crystal	space group	system	theory	remark	result
Ga<sub>4</sub>Te<sub>2</sub>SeS	R3m	-	r2SCAN+rVV10	-	hole mass (harmonic mean over directions) 0.307 m_e
Zn<sub>4</sub>SeTe<sub>2</sub>S	Cm	+0.8% axial strain in the [001] direction	GGA-PBEsol	-	hole mass (harmonic mean over directions) 0.246 m_e; energy relative to the unstrained cell 0.298 meV/atom; uniaxial stress, positive in tension 0.570 GPa
AlNF	C2/m	-	optB86b-vdW	-	hole mass (harmonic mean over directions) 0.406 m_e
orthorhombic MgSiN<sub>2</sub>	-	-	r²SCAN	-	hole mass (harmonic mean over directions) 1.405 m_e; median energy of the optical transitions 9.880 eV
C<sub>4</sub>H<sub>10</sub>F<sub>4</sub>GeS<sub>2</sub>	P2<sub>1</sub>/c	under 6 GPa pressure	r2SCAN+rVV10	doubtful	hole mass (harmonic mean over directions) 7.129 m_e
VNbZnO<sub>6</sub>	Cm	+2% axial strain in the [100] direction	LDA	-	hole mass (harmonic mean over directions) 2.021 m_e
Zr<sub>3</sub>HfS<sub>4</sub>Se<sub>4</sub>	P3m1	-	rev-vdW-DF2	-	hole mass (harmonic mean over directions) 0.291 m_e
PtTiS<sub>4</sub>	P2/m	-	r2SCAN+D3(BJ)	-	hole mass (harmonic mean over directions) 0.586 m_e